Hf4NiGe4 [C2/m] / HSE06 / DOS within ~0.2 eV of E_F: 0.383 states/eV per atom
Mn3Ir [Pm-3m], (111) face, 6.2 Å thick film / r2SCAN / DOS within ~0.2 eV of E_F: 0.757 states/eV per atom / DOS spin polarization near E_F: -38.37 % / maximum site-projected spin moment: 4.244 μB
Pt2Sn3 [R-3c], (10-11) face, 11.1 Å thick film / r²SCAN+SOC (remark: doubtful) / DOS within ~0.2 eV of E_F: 0.510 states/eV per atom
Nb2WS4Se2 [Cm], isolated sheet, layer count 1 / BEEF-vdW / DOS within ~0.2 eV of E_F: 0.701 states/eV per atom
CaMnNiP2 [I-4m2], (100) face, 5.7 Å thick film / LDA / DOS within ~0.2 eV of E_F: 0.708 states/eV per atom / DOS spin polarization near E_F: 0.38 % / maximum site-projected spin moment: 1.737 μB
InSn3 [I4/mmm], (100) face, 7.0 Å thick film / PBEsol (remark: doubtful) / DOS within ~0.2 eV of E_F: 0.675 states/eV per atom
TiPd [P21/m], (010) surface, 11.3 Å film / MS-PBEl / DOS within ~0.2 eV of E_F: 1.204 states/eV per atom
Fe2Pt2Ni5 [C2/m] / MS-B86bl / DOS within ~0.2 eV of E_F: 0.803 states/eV per atom / DOS spin polarization near E_F: -58.15 % / maximum site-projected spin moment: 3.005 μB
LaRhGe [P63/mmc], (11-20) face, 6.4 Å thick film / PBEsol / DOS within ~0.2 eV of E_F: 1.070 states/eV per atom
MgScCu2Ga2 [P-3m1] / r2SCAN / DOS within ~0.2 eV of E_F: 0.404 states/eV per atom
YZrHCl [R3m], (11-20) surface, 3.5 Å film / optB88-vdW / DOS within ~0.2 eV of E_F: 1.032 states/eV per atom
EuC2 [I4/mmm], (100) face, 9.5 Å thick film / HSE06 / DOS within ~0.2 eV of E_F: 0.288 states/eV per atom / DOS spin polarization near E_F: 75.63 % / maximum site-projected spin moment: 6.831 μB
Rh5Al, film with its surfaces parallel to the (101) planes, around 11 Å thick, {331} surface in the parent cubic setting, substitutional Ir on the outermost Rh sites / r2SCAN / DOS within ~0.2 eV of E_F: 1.107 states/eV per atom
Y2Au2Bi [P4/mbm], (100) face, 11.8 Å thick film / EV93 (remark: doubtful) / DOS within ~0.2 eV of E_F: 0.678 states/eV per atom
BaIrPtGa2 [P4/nmm], (100) face, 4.4 Å thick film / PBEsol / DOS within ~0.2 eV of E_F: 0.592 states/eV per atom
Hf6AgSb2, film with its surfaces parallel to the (10-10) planes, around 13 Å in thickness, indices relative to the ordered structure's axes / SCAN+rVV10 / DOS within ~0.2 eV of E_F: 0.857 states/eV per atom
ZnSn2Bi [R3m] / r2SCAN / DOS within ~0.2 eV of E_F: 0.397 states/eV per atom / average v_F: 9.169 10⁵ m/s
Ca2CuGe2 [C2/m], (010) face, 6.5 Å thick film / LDA / DOS within ~0.2 eV of E_F: 0.666 states/eV per atom
Pd2Ni2AgIn5 [P3m1] / r²SCAN+rVV10 / DOS within ~0.2 eV of E_F: 0.402 states/eV per atom
NiNbP2 [P63/mmc], (11-20) surface, 8.4 Å film / PBEsol / DOS within ~0.2 eV of E_F: 0.456 states/eV per atom
BaAg2GaGe, film with its surfaces parallel to the (100) planes, ~9 Å thick, indexed on the ordered crystal's axes, outermost Ag replaced by Cu / AM05 / DOS within ~0.2 eV of E_F: 0.445 states/eV per atom
Sc2Cu2In [P4/mbm], (101) face, 12.3 Å thick film / HISS / DOS within ~0.2 eV of E_F: 0.533 states/eV per atom
SrN [C2/m], (001) face, 6.6 Å thick film / r²SCAN+D3(BJ) / DOS within ~0.2 eV of E_F: 0.733 states/eV per atom
Ba2SnGe [Amm2], (010) face, 10.3 Å thick film / MGGAC / DOS within ~0.2 eV of E_F: 0.649 states/eV per atom